Compound & Symmetry & Functional & Result \\
\hline
SrCaZnSbAs & Cmc2$_1$, no. 36 & r²SCAN+rVV10 & electron DOS mass m$_{de}$ 0.17 m_e; N$_C$ (300 K) 1.7e+18 per cm³; spacing of the two lowest CBs 0.47 eV; hole effective mass m$_h$* 0.54 m_e; m*$_{DOS}$,h 0.90 m_e; effective density of states at the valence band edge at 300 K 2.1e+19 per cm³ \\
Cs$_2$RbSrF$_5$ (cesium rubidium strontium fluoride) & Immm, no. 71 & r²SCAN & electron DOS mass m$_{de}$ 0.52 m_e; N$_C$ (300 K) 9.4e+18 per cm³; spacing of the two lowest CBs 1.06 eV; hole effective mass m$_h$* 12 m_e; m*$_{DOS}$,h 24 m_e; effective density of states at the valence band edge at 300 K 3e+21 per cm³ \\
Cs2UBr6 & Fm-3m & r²SCAN+U & electron DOS mass m$_{de}$ 7.9 m_e; N$_C$ (300 K) 5.6e+20 per cm³; energy of the next same-spin conduction band above the lowest conduction band 0.00 eV; opposite-spin CB edge relative to the overall CB minimum 1.00 eV; hole effective mass m$_h$* 7.1 m_e; m*$_{DOS}$,h 3.2 m_e \\
Li$_4$Tm$_3$YSe$_8$ (lithium thulium yttrium selenide) & R$\bar{3}$m, no. 166 & r²SCAN & electron DOS mass m$_{de}$ 1.0 m_e; N$_C$ (300 K) 2.6e+19 per cm³; spacing of the two lowest CBs 0.00 eV; hole effective mass m$_h$* 0.78 m_e; m*$_{DOS}$,h 2.3 m_e; effective density of states at the valence band edge at 300 K 8.5e+19 per cm³ \\